DFT results

| formula | case | theory | Bader net atomic charge on the reacting Ni atom, transition state [e] |
|---|---|---|---|
| silanol-terminated SiO₂(101) in the α-cristobalite structure, α_OH = 4.9 OH/nm² (single silanols only) | reaction O-Ni(C5H5)* + H2O + H2O → O-Ni(OH)* + CpH + H2O (co-reactant's ligand exchange; following O-H* + NiCp2 → O-Ni(C5H5)* + CpH; the grafted Ni is bonded to one O of the surface), lateral cell area of 1.63 nm² | r²SCAN+rVV10 | 0.94 |